DFT results

Formula, Symmetry, System, Theory, Remark, Ionization potential [eV]
Ga3Al2NP4, -, "(010) film, about 8 Å thick (on the ordered crystal's own axes)", LDA, -, 5.7
Sr2CaBN3, P4/mmm, "(110) surface, 10.4 Å film", HSE06, -, 3.0
monoclinic Sb6Se2Te7, Cm, "freestanding sheet, 1L", HSE06+D3, doubtful, 5.2
monoclinic indium sulfide (In2S3), P21/m, "(100) face, 12.4 Å slab", PBEsol, -, 6.8
NaBaAgSnSe4, I-4, "(100) surface, 11.1 Å film", r2SCAN+SOC, -, 5.8
rhombohedral GeSb2Te4, R3m, "freestanding sheet, 1L", rev-vdW-DF2, doubtful, 5.3
tetragonal silver aluminum selenide (AgAlSe2), P42/m, "(101) face, 8.6 Å slab", r²SCAN, -, 6.1
Sr3RhN3, P63/m, "(0001) surface, 10.5 Å film", HSE06, -, 3.0